Relaxed structures from a DFT study of these cases:
- a 2-atom Nb cluster on bare β-Mo2N(001)
- a single Nb adatom on bare β-Mo2N(001)
- a 3-atom Nb cluster on bare β-Mo2N(001)
- a 4-atom Nb cluster on bare β-Mo2N(001)
- a 5-atom Nb cluster on bare β-Mo2N(001)
- a 6-atom Nb cluster on bare β-Mo2N(001)

They can include metastable forms and reference structures, such as a clean host or a free molecule. Learned potentials proposed many of the starting structures, and made any amorphous part.

A slab (Mo64N32Nb6), relaxed in RPBE with the first 48 atoms held:
102
Lattice="12.0144 0 0 0 12.0144 0 0 0 24.9" pbc="T T F"
Mo 3.004 0 2
Mo 9.011 0 2
Mo 0 3.004 2
Mo 6.007 3.004 2
Mo 3.004 6.007 2
Mo 9.011 6.007 2
Mo 0 9.011 2
Mo 6.007 9.011 2
N 4.505 1.502 2.11
N 10.513 1.502 2.11
N 1.502 4.505 2.11
N 7.509 4.505 2.11
N 4.505 7.509 2.11
N 10.513 7.509 2.11
N 1.502 10.513 2.11
N 7.509 10.513 2.11
Mo 0 0 2.221
Mo 6.007 0 2.221
Mo 3.004 3.004 2.221
Mo 9.011 3.004 2.221
Mo 0 6.007 2.221
Mo 6.007 6.007 2.221
Mo 3.004 9.011 2.221
Mo 9.011 9.011 2.221
Mo 1.502 1.502 3.975
Mo 7.509 1.502 3.975
Mo 4.505 4.505 3.975
Mo 10.513 4.505 3.975
Mo 1.502 7.509 3.975
Mo 7.509 7.509 3.975
Mo 4.505 10.513 3.975
Mo 10.513 10.513 3.975
N 3.004 0 4.085
N 9.011 0 4.085
N 0 3.004 4.085
N 6.007 3.004 4.085
N 3.004 6.007 4.085
N 9.011 6.007 4.085
N 0 9.011 4.085
N 6.007 9.011 4.085
Mo 4.505 1.502 4.196
Mo 10.513 1.502 4.196
Mo 1.502 4.505 4.196
Mo 7.509 4.505 4.196
Mo 4.505 7.509 4.196
Mo 10.513 7.509 4.196
Mo 1.502 10.513 4.196
Mo 7.509 10.513 4.196
Mo 11.962 0.039 5.966
N 1.495 1.492 6.117
N 7.503 1.5 6.096
N 4.506 4.5 6.128
N 10.521 4.507 6.114
N 1.518 7.508 6.112
N 7.518 7.511 6.116
Mo 9.005 9.029 6.051
N 4.501 10.505 6.127
N 10.52 10.516 6.149
Mo 5.989 0.031 6.214
Mo 8.982 3.013 6.207
Mo 0.05 6.004 6.246
Mo 6.028 5.999 6.238
Mo 3.001 8.996 6.231
Mo 9.013 0.007 6.33
Mo 3.086 0.069 6.304
Mo 0.052 3.042 6.321
Mo 2.995 2.998 6.253
Mo 8.972 5.957 6.323
Mo 11.984 8.944 6.298
Mo 5.97 8.967 6.319
Mo 6.005 3.004 6.35
Mo 3.011 5.992 6.364
N 0.049 0.022 8.058
Mo 4.488 1.489 8.08
Mo 7.561 1.456 8.135
Mo 1.502 4.487 8.089
Mo 4.513 4.502 8.134
Mo 7.531 4.507 8.07
Mo 10.528 4.478 8.112
Mo 4.571 7.466 8.075
Mo 10.489 7.489 8.144
N 8.986 8.939 8.103
Mo 1.48 10.523 8.057
Mo 10.504 1.477 8.17
Mo 1.61 1.579 8.173
Mo 7.401 7.413 8.167
Mo 1.451 7.54 8.195
Mo 7.531 10.514 8.22
Mo 4.556 10.557 8.159
Mo 10.524 10.487 8.33
N 8.992 3.05 8.426
N 5.977 0.057 8.451
N 3.055 3.044 8.527
N 0.025 5.921 8.459
N 5.997 5.922 8.542
N 3.157 8.898 8.468
Nb 9.013 0.042 10.04
Nb 11.905 8.902 10.038
Nb 8.819 9.017 10.189
Nb 2.415 9.834 10.172
Nb 0.067 11.986 10.167
Nb 10.427 10.524 11.485
